DFT (PBEsol) run on (10-10)-oriented hexagonal intermetallic LaPdCd surface [P-62m], t_film = 13.2 Å finished: work function Φ = 2.98 eV
DFT-LDA run on (10-11)-oriented rhombohedral intermetallic Au6Cu7 surface [R-3m], t_film = 4.2 Å (remark: doubtful: it includes the strain energy of another functional's geometry) finished: E_surf = 1.88 J/m2
SOGGA run on monoclinic ZnCd4Se2Te3 [C2], Sb_Te center (site 3 of 3), substitution level 1/9 (remark: doubtful) finished: net spin magnetic moment per cell = 0.160 Bohr magnetons, maximum local spin moment = 0.023 Bohr magnetons
DFT-LDA run on Y2RuIr3Si4 [C222] finished: density of states within about 0.4 eV of the Fermi energy = 0.495 states/eV per atom